Calculated properties

Task: estimate the HSE result for a sheet of GeSnSe4.
Answer: ionization potential (IP) 6.24 eV